Simulation summary

According to r²SCAN+rVV10, the (001) surface of AgGa3As2Te2 (space group P-4m2) has a surface energy γ of 0.49 J m⁻².

At the DFT-r2SCAN level, the (110) surface of Sr3Ga2O6 (space group I4/mmm) shows a surface energy γ of 1.05 J m⁻².

According to DFT-r2SCAN, the (101) face of Ca4(CN2)N2 (space group Pnma) has a surface energy γ of 0.81 J m⁻².

According to DFT-r2SCAN, the (201) face of MgSeO3 (space group C2/c) (remark: perhaps lowered by a distortion) has a surface energy γ of 0.52 J m⁻².